crystal; system; method; remark; result
amorphous form of Ga2O3; O atom (bonded to 3 Ga at 1.84 to 1.95 Å), defect-free, quenched sample 6; r2SCAN with semicore states; "such values missed their lab check; a learned potential made the glass"; quadrupole coupling C_Q of ¹⁷O 4.92 MHz
amorphous indium-gallium oxide (1:5 In:Ga); "O atom (bonded to 3 Ga; 2.56 Å from the defect) at an O vacancy holding one H (charge -1; as H on metal; the missing O was bonded to 1 In and 2 Ga; nearest metals Ga at 1.6 Å, Ga at 2.0 Å, In at 2.2 Å, Ga at 3.3 Å and Ga at 3.3 Å)"; r2SCAN; "such values missed their lab check; a learned potential made the glass; metals trap two of the electrons, and in HSE06 such forms are almost never as stable as charge +1"; "quadrupole coupling C_Q of ¹⁷O 4.89 MHz; field-gradient asymmetry η 0.29"
amorphous gallium-zinc oxide (2:1 Ga:Zn); "O atom (bonded to 3 Ga; 3.00 Å from the defect) at an O vacancy with two H 3.4 and 5.8 Å away (charge +2; as one H on metal and a hydroxyl; the missing O was bonded to 2 Ga and 1 Zn; the metals nearest to the vacant site are Ga at 1.7 Å, Ga at 2.0 Å, Zn at 2.2 Å, Ga at 3.3 Å and Zn at 3.4 Å)"; HSE06 on r2SCAN geometries; "such values missed their lab check; a learned potential made the glass; includes a lasting rearrangement of the glass"; quadrupole coupling C_Q of ¹⁷O 4.49 MHz
amorphous gallium-zinc oxide (5:1 Ga:Zn); "O atom (bonded to 2 Ga and 1 Zn; 2.59 Å from the defect) at interstitial H (charge -1; as H on metal; nearest metals Zn at 1.7 Å, Ga at 1.7 Å, Ga at 2.6 Å, Ga at 2.6 Å and Ga at 3.3 Å)"; LAK on r2SCAN geometries; "such values missed their lab check; a learned potential made the glass; usually not the lowest form at this charge"; quadrupole coupling C_Q of ¹⁷O 5.16 MHz
amorphous indium gallium zinc oxide with an atomic ratio of In:Ga:Zn = 1:3:2; "O atom (neighbours Ga at 1.85 Å (which has 4 O), Ga at 1.90 Å (4 O), Zn at 1.92 Å (4 O); 2.28 Å from the defect) at an O vacancy (charge 0; the missing O was bonded to 1 In, 1 Ga and 2 Zn; nearest metals In at 1.5 Å, Zn at 1.8 Å, Ga at 2.0 Å, Zn at 2.5 Å and Ga at 3.6 Å)"; LAK on r2SCAN geometries; "such values missed their lab check; a learned potential made the glass"; "quadrupole coupling C_Q of ¹⁷O 4.88 MHz; field-gradient asymmetry η 0.58"
amorphous In-Ga-Zn oxide (In:Ga:Zn = 3:2:1); "O atom (bonded to 3 In and 1 Ga; 3.56 Å from the defect) at interstitial H (charge +1; as a hydroxyl; nearest metals In at 2.6 Å, In at 2.7 Å, In at 2.7 Å, Ga at 2.8 Å and In at 3.0 Å)"; LAK on r2SCAN geometries; "such values missed their lab check; a learned potential made the glass"; quadrupole coupling C_Q of ¹⁷O -3.63 MHz
amorphous indium gallium zinc oxide with an atomic ratio of In:Ga:Zn = 3:1:2; "O atom (bonded to 2 In and 1 Ga; 3.26 Å from the defect) at an O vacancy holding one H (charge -1; as H on metal; the missing O was bonded to 1 In and 2 Zn; nearest metals Zn at 1.8 Å, Zn at 2.0 Å, In at 2.1 Å, In at 3.3 Å and Ga at 3.4 Å)"; LAK on r2SCAN geometries; "such values missed their lab check; a learned potential made the glass; it may ionize in a larger cell; metals trap two of the electrons, and in HSE06 such forms are almost never as stable as charge +1"; quadrupole coupling C_Q of ¹⁷O 4.46 MHz
amorphous In-Ga-Zn oxide (In:Ga:Zn = 2:1:3); "O atom (bonded to 4 Zn; 3.37 Å from the defect) at an O vacancy holding two H (charge 0; as two H on metals; the missing O was bonded to 3 In and 1 Zn; nearest metals In at 2.0 Å, In at 2.1 Å, Zn at 2.5 Å, In at 2.6 Å and Zn at 3.2 Å)"; r2SCAN; "such values missed their lab check; a learned potential made the glass; the sign means little, as η is near 1"; "quadrupole coupling C_Q of ¹⁷O 1.85 MHz; field-gradient asymmetry η 0.93"
amorphous In-Ga oxide (In:Ga = 2:1); "O atom (bonded to 3 In and 1 Ga; 3.23 Å from the defect) at an O vacancy (charge 0; the missing O was bonded to 2 In and 2 Ga; nearest metals Ga at 1.6 Å, In at 2.1 Å, Ga at 2.2 Å, In at 2.4 Å and Ga at 3.4 Å)"; LAK on r2SCAN geometries; "such values missed their lab check; a learned potential made the glass; the structure isn't a minimum in HSE06"; quadrupole coupling C_Q of ¹⁷O 2.93 MHz
amorphous form of InGaZnO4; "O atom (bonded to 1 In and 2 Ga; 2.75 Å from the defect) at an O vacancy with one H 2.2 Å away (charge -1; as H on metal; the missing O was bonded to 1 In, 1 Ga and 1 Zn; the metals nearest to the vacant site are In at 1.6 Å, Ga at 1.7 Å, Zn at 2.5 Å, Zn at 2.7 Å and Ga at 3.7 Å)"; LAK on r2SCAN geometries; "such values missed their lab check; a learned potential made the glass; metals trap two of the electrons, and in HSE06 such forms are almost never as stable as charge +1"; quadrupole coupling C_Q of ¹⁷O 4.52 MHz
amorphous gallium-zinc oxide (1:1 Ga:Zn); O atom (bonded to 4 Zn at 1.91 to 2.05 Å), defect-free, quenched sample 7; LAK on r2SCAN geometries; "such values missed their lab check; a learned potential made the glass"; quadrupole coupling C_Q of ¹⁷O 2.22 MHz
amorphous indium gallium zinc oxide with an atomic ratio of In:Ga:Zn = 1:1:4; "O atom (bonded to 1 In and 2 Zn; 3.01 Å from the defect) at an O vacancy (charge 0; the missing O was bonded to 1 In, 1 Ga and 2 Zn; nearest metals Ga at 1.6 Å, Zn at 1.7 Å, In at 2.1 Å, Zn at 2.6 Å and Ga at 3.3 Å)"; r2SCAN; "such values missed their lab check; a learned potential made the glass"; "quadrupole coupling C_Q of ¹⁷O 5.57 MHz; field-gradient asymmetry η 0.60"